Simulation summary

- cubic TaH2 [Fm-3m, #225]: DFT (PBEsol) volume per atom 7.6 Å^3/atom
- SrTa2Nb2O6 [P4/mmm], neutral O vacancy (2-fold site), 33-atom cell, from the pure elements: r2SCAN+rVV10 E_form 5.80 eV
- cubic MnCrVTi [F-43m, #216], (110)-oriented surface, 8.2 Å film: r2SCAN-L (remark: doubtful: it includes the strain energy of another functional's geometry) surface energy per unit area 2.69 J/m2
- tetragonal Zn4Sr2GeSi3 [P-4m2, #115], neutral O interstitial (O_i), 30-atom cell: r2SCAN meta-GGA maximum host-atom displacement 0.455 Å
- V5Au [Cmmm], (100) surface, 4.4 Å film: WC (remark: doubtful: it includes the strain energy of another functional's geometry) surface energy per unit area 2.56 J/m2
- orthorhombic In5PAs3Sb [Imm2, #44]: DFT (PBEsol) (remark: without LO-TO splitting) highest phonon wavenumber at q = 0 (without LO–TO splitting) 291 cm^-1
- B1 CrN, (001)-oriented surface, 6.1 Å film: DFT-LDA (remark: not the ground state) work function 4.01 eV
- monoclinic Co4IrRu2Ti [C2/m, #12], substitutional Fe on the Co site (FeCo) (site 1 of 3), 1 in 16: r2SCAN meta-GGA (remark: doubtful: the cells may be in different spin or electronic states, so their differences needn't come from the stated change) DOS near EF (about ±0.4 eV) 0.913 states/eV per atom, cell spin magnetic moment 30.94 μB
- cubic AgNi4Zr [F-43m, #216], neutral Ag monovacancy (VAg), 24-atom cell: DFT (PBEsol) DOS near EF (about ±0.4 eV) 0.805 states/eV per atom
- rhombohedral FeMn [R-3m, #166]: MS1 (remark: doubtful: the cells may be in different spin or electronic states, so their differences needn't come from the stated change) net spin moment 0.75 μB/atom
- orthorhombic AlCuNi [Cmcm, #63], (010)-oriented surface, 17.6 Å film: HSE06 hybrid DFT (remark: doubtful: it includes the strain energy of another functional's geometry) surface energy per unit area 2.05 J/m2
- monoclinic CdCu2SiSSe3 [Cm, #8]: N12-SX calculated energy band gap 1.73 eV